zinc-blende GaBi(110) surface (F-43m, No. 216), slab thickness = 11.2 Å | vdW-DF-cx | calculated Eg: 0.00 eV
HfZr5N6 (C2/m, No. 12), neutral N(i) center, 24-atom cell, chemical potentials of the pure elements | r2SCAN+D3(BJ) (remark: doubtful: it includes the strain energy of another functional's geometry) | formation energy: 2.89 eV
gamma-MoC(11-20) surface (P-6m2, No. 187), slab thickness = 7.2 Å | GGA-PBEsol | electron work function: 4.31 eV [expt.: MoC (phase not stated): work function 3.8 eV]
RbMoRuAs2 (I-4m2, No. 119) | GGA-PBE | average DOS within approximately ±0.2 eV of the Fermi level: 0.604 states/eV per atom
Pb4Al2TaNbO12 (I4/mmm, No. 139), neutral v(O) center (next to 1 Al and 1 Nb), periodic cell with 40 atoms | GGA-PBE (remark: doubtful) | total spin moment ms of the cell: 0.222 μ_B | largest single-site spin moment (m_max): 0.007 μ_B
Pd3SeS5, 2D form | GGA-PBEsol (remark: doubtful) | VBM depth below vacuum: 6.26 eV
NbSe2 (Cm) | r²SCAN (remark: doubtful) | average DOS within approximately ±0.4 eV of the Fermi level: 0.683 states/eV per atom
TiSnS2Se2 (P3m1, No. 156), neutral v(Se) center (next to 3 Ti), periodic cell with 24 atoms | rev-vdW-DF2 (remark: doubtful) | total spin moment ms of the cell: 1.98 μ_B | largest single-site spin moment (m_max): 0.521 μ_B
Y4MgZnS8 (F-43m, No. 216) | PET-OMat-S+D3(BJ) (machine-learned potential) | V/N: 23.6 Å^3/atom
NaLiTa2O6 (R3), neutral Na vacancy, 40-atom cell, from the pure elements | LDA (remark: doubtful: it includes the strain energy of another functional's geometry) | formation energy: 5.60 eV
wurtzite ZnO(10-10) surface (P6_3mc, No. 186), slab thickness = 8.5 Å | GGA-PBE | surface energy: 0.85 J m⁻²
perovskite NaSbO3 (Pnma), (100) surface, 11.0 Å film | LDA | electron affinity (EA): 5.40 eV